## amorphous HfO2 surface with an OH density of 6.7 nm⁻², reaction O-H* + Y(MeCp)3 → O-Y(MeCp)2* + MeCpH (Y(MeCp)3 = tris(methylcyclopentadienyl)yttrium), 1.19 nm² periodic slab, gas held at 10 Pa
transition-state theory on optB88-vdW//r2SCAN+rVV10 results
remark: r2SCAN+rVV10 missed its lab check on sticking probabilities; a lower path may exist; crowded by its periodic images; one patch of a glass that a learned potential made
Arrhenius parameter E_a for the rate constant from the adsorbed state at 250 °C: 0.35 eV
log10 of the forward rate constant from the adsorbed state (s⁻¹) at 250 °C: 9.2